At the HSE06 hybrid DFT level, a B_{Si}-V_{C} pair in zinc-blende carborundum shows a pairing energy for Fermi level at the valence band maximum (energy released on pairing) of 1.94 eV, a pairing energy for Fermi level in the middle of the gap (energy released on pairing) of 2.34 eV, a pairing energy for Fermi level at the conduction band minimum (energy released on pairing) of 1.46 eV and a pairing energy for neutral pair from neutral constituents (energy released on pairing) of 3.29 eV.
According to r2SCAN meta-GGA, a C_{O}-Nb_{Hf} pair in m-hafnium(IV) oxide (remark: C_O–Nb_Hf(+5) may not be converged) has a pairing energy for C_{O}⁴⁺ + Nb_{Hf}⁺ → (C_{O}–Nb_{Hf})⁵⁺ (energy released on pairing) of -0.69 eV.
According to r2SCAN meta-GGA, a C_{O}-Li_{i} pair in monoclinic gallium sesquioxide has a pairing energy for C_{O}⁰ + Li_{i}⁺ → (C_{O}–Li_{i})⁺ (energy released on pairing) of 0.20 eV and a pairing energy for C_{O}²⁻ + Li_{i}⁺ → (C_{O}–Li_{i})⁻ (energy released on pairing) of 1.20 eV.
According to HSE06 hybrid DFT, N on O's site next to N on O's site in monoclinic ZrO2 (space group P21/c) has a pairing energy for N_{O}²⁺ + N_{O}²⁺ → (N_{O}–N_{O})⁴⁺ (energy released on pairing) of 3.32 eV, a pairing energy for N_{O}⁺ + N_{O}²⁺ → (N_{O}–N_{O})³⁺ (energy released on pairing) of 3.69 eV, a pairing energy for N_{O}⁺ + N_{O}⁺ → (N_{O}–N_{O})²⁺ (energy released on pairing) of 3.35 eV, a pairing energy for N_{O}⁻ + N_{O}²⁺ → (N_{O}–N_{O})⁺ (energy released on pairing) of 2.33 eV and a pairing energy for N_{O}⁻ + N_{O}⁻ → (N_{O}–N_{O})²⁻ (energy released on pairing) of -0.21 eV.
At the PBE0 level, Ca on Al's site next to Zn on Al's site in α-Al2O3 (space group R-3c) (remark: the host may rearrange around Ca_Al–Zn_Al(+1)) shows a pairing energy for Ca_{Al}⁺ + Zn_{Al}⁰ → (Ca_{Al}–Zn_{Al})⁺ (energy released on pairing) of 1.04 eV.
According to PBE0, Al on Hf's site next to La on Zr's site in HfZrO4 (space group Pc) (an ordered alloy) (remark: Al_Hf–La_Zr can rearrange into a lower defect) has a pairing energy for Al_{Hf}⁻ + La_{Zr}⁻ → (Al_{Hf}–La_{Zr})²⁻ (energy released on pairing) of 0.14 eV.
At the HSE06 hybrid DFT level, Be on Ga's site next to In on Ga's site in wurtzite GaN (space group P63mc) shows a pairing energy for Be_{Ga}⁰ + In_{Ga}⁰ → (Be_{Ga}–In_{Ga})⁰ (energy released on pairing) of 0.09 eV and a pairing energy for Be_{Ga}⁻ + In_{Ga}⁰ → (Be_{Ga}–In_{Ga})⁻ (energy released on pairing) of 0.07 eV.
At the HSE06 hybrid DFT level, an As_{Si}-P_{Si} pair in α-quartz silicon(IV) oxide shows a pairing energy for As_{Si}⁺ + P_{Si}⁺ → (As_{Si}–P_{Si})²⁺ (energy released on pairing) of -1.21 eV.
According to PBE0, an Al_{Ga}-Hf_{In} pair in indium gallium zinc oxide (InGaZnO4) (space group P2/m, No. 10) (long-range-ordered alloy) has a pairing energy for Al_{Ga}⁰ + Hf_{In}⁺ → (Al_{Ga}–Hf_{In})⁺ (energy released on pairing) of 0.06 eV.
At the HSE06 hybrid DFT level, a Ge_{Y}-N_{O} pair in cubic yttrium sesquioxide shows a pairing energy for Ge_{Y}⁺ + N_{O}³⁺ → (Ge_{Y}–N_{O})⁴⁺ (energy released on pairing) of 1.25 eV, a pairing energy for Ge_{Y}⁺ + N_{O}²⁺ → (Ge_{Y}–N_{O})³⁺ (energy released on pairing) of 1.17 eV, a pairing energy for Ge_{Y}⁺ + N_{O}⁰ → (Ge_{Y}–N_{O})⁺ (energy released on pairing) of 1.01 eV, a pairing energy for Ge_{Y}⁺ + N_{O}⁻ → (Ge_{Y}–N_{O})⁰ (energy released on pairing) of 1.36 eV and a pairing energy for Ge_{Y}⁻ + N_{O}⁻ → (Ge_{Y}–N_{O})²⁻ (energy released on pairing) of 0.46 eV.